Calculated properties

Crystal  Symmetry  System  Theory  Remark  Result
intermetallic AgGa₇  Fm3̄m  neutral interstitial gallium, in the silver-rich limit, using a cell of 32 atoms  DFT (r2SCAN)  doubtful: it includes the strain energy of another functional's geometry  formation energy E_f 0.53 eV
MgInBr₃ (magnesium indium bromide)  Pnma  (010) surface, thickness t = 5.9 Å  hybrid DFT (HSE06)  -  calculated Eg^dir 4.179 eV
GaAl₂P₂Sb  Cm  -  r2SCAN+SOC  doubtful  directional harmonic mean hole mass ⟨1/mh*⟩⁻¹ 0.399 m0
Na₃VBr₆ (sodium vanadium bromide)  C2  -  PET-OMat-S (machine-learned potential)  -  mean atomic volume 30.8 Å³ per atom
(100)-oriented Sr₃AsBi surface  Pmmn  thickness t = 4.8 Å  DFT (r2SCAN)  -  ionization energy 2.85 eV
(001)-oriented intermetallic FePd₂Ni₆ surface  C2/m  thickness t = 10.8 Å  HISS  doubtful: it includes the strain energy of another functional's geometry  surface energy per unit area 1.07 J/m^2
MgAgCl3  P-31m  -  DFT (PBEsol)  doubtful  directional harmonic mean hole mass ⟨1/mh*⟩⁻¹ 1.636 m0
Hf8Zr3TiN4  C2/m  -  DFT (PBEsol)  -  ΔEf -1.01 eV atom⁻¹
Sr₂NiH₅ (strontium nickel hydride)  I4mm  neutral interstitial strontium, cell size N_atoms = 32  AM05  -  N(E) within ~0.4 eV of EF 0.229 states/eV per atom; spin polarisation in the vicinity of the Fermi level -4.55 %; largest on-site spin moment 0.238 μ_B
RaCoTeO₆  P312  neutral interstitial oxygen, cell size N_atoms = 27  DFT (PBEsol)  -  N(E) within ~0.4 eV of EF 0.441 states/eV per atom; spin polarisation in the vicinity of the Fermi level -84.78 %; net magnetic moment of the simulation cell (spin only) 5.001 μ_B; largest on-site spin moment 1.009 μ_B
Zr₂CrN₃ (zirconium chromium nitride)  Immm  (001) surface, thickness t = 9.3 Å  DFT (LDA)  -  calculated bandgap energy 0.00 eV
intermetallic Pt₂Sn₃  R3̄c  substitutional bismuth on the tin site, 1 out of 18  rev-vdW-DF2  -  N(E) within ~0.4 eV of EF 0.413 states/eV per atom
MgCd₆Se₃Te₄  R3m  substitutional indium on the cadmium site (site 5 of 6), 1 out of 18  SevenNet-0 (machine-learned potential)  -  energy of substitution 0.23 eV
Tl₂CdTiO₄ (thallium cadmium titanium oxide)  I4̄  -  hybrid DFT (HSE06)  -  median photon energy of the optical transitions 7.313 eV
TiTaFeCo  F-43m  (110) surface, 4.2 Å film  DFT (PBEsol)  -  surface energy per unit area 2.26 J/m^2
InTe  R-3m  sheet, 2 layers  vdW-DF2  -  cleaving energy 0.21 J/m^2
PuTe₂ (plutonium telluride)  P4/nmm  neutral plutonium vacancy, in the tellurium-rich limit, using a cell of 24 atoms  DFT (r2SCAN)  doubtful: the cell isn't fully relaxed  formation energy E_f 0.34 eV
Zr5P2S4  R-3m  neutral Zr vacancy (site 2 of 3), 33-atom cell, from the pure elements  DFT (LDA)  doubtful: it includes the strain energy of another functional's geometry  formation energy E_f 2.83 eV
TlMo₂O₂Cl₇  P1̄  neutral interstitial molybdenum, 24-atom supercell, referenced to the pure elements  TM  doubtful: it includes the strain energy of another functional's geometry  formation energy E_f 1.91 eV
Hf₄Zr₃TiO₄ (hafnium zirconium titanium oxide)  Cm  -  vdW-DF3-opt2  doubtful: it includes the strain energy of another functional's geometry  energy of mixing ΔE_mix (reference states: HfTiO and HfZrO, both in space group P2/m) 10.30 meV per atom
InGa₃Al₄P₈ (indium gallium aluminum phosphide)  R3m  substitutional germanium on the aluminum site (site 2 of 4), 1 out of 12  DFT (r2SCAN)  doubtful  net magnetic moment of the simulation cell (spin only) 0.250 μ_B; largest on-site spin moment 0.041 μ_B
Pt4Pd4Bi  I4/mmm  (110) surface, 12.0 Å film  PET-MAD-S 1.6 (machine-learned potential)  -  surface energy per unit area 1.94 J/m^2
intermetallic CoPtCuAl₅  P4mm  -  DFT (PBEsol)  -  vt (polycrystal) 2.620 km s⁻¹; ΘD (elastic) 365.7 K
HfO₂ (hafnium oxide)  -  film with its surfaces parallel to the (100) planes, ~7 Å thick  DFT (PBEsol)  -  ionization energy 5.84 eV
(110)-oriented Ti₃CN₂ surface  Cmcm  thickness t = 8.0 Å  DFT (r2SCAN)  -  N(E) within ~0.2 eV of EF 0.278 states/eV per atom
SrNi₂Si₂N  I4/mmm  substitutional lanthanum on the strontium site, 1 out of 5  DFT (PBEsol)  -  N(E) within ~0.4 eV of EF 0.365 states/eV per atom
(101̄0)-oriented intermetallic SrAu₂In surface  P6₃/mmc  thickness t = 4.1 Å  WC  doubtful: it includes the strain energy of another functional's geometry  surface energy per unit area 1.13 J/m^2
PdS (palladium sulfide)  P4₂/mmc  (101) surface, thickness t = 15.1 Å  HISS  -  CBM depth below vacuum 4.94 eV
VN (vanadium nitride)  I4₁md  (110) surface, thickness t = 7.5 Å  WC  -  CBM depth below vacuum 3.14 eV
BiGaSnTe (bismuth gallium tin telluride)  R3m  nanosheet, 1L  r2SCAN+D3(BJ)  doubtful  CBM depth below vacuum 3.75 eV
Th3P4-type Th₃As₄  -  -  DFT (r2SCAN)  -  strong-absorption onset (α = 10 μm⁻¹) 1.165 eV; reflectivity R(λ = 589 nm) 42.69 %; index of refraction at 193 nm 1.833; 193 nm extinction coefficient 2.661
intermetallic La₃Ru  Pnma  -  DFT (r2SCAN)  -  unit cell dimension a 7.259 Å; unit-cell edge length b 10.05 Å; lattice constant c 6.836 Å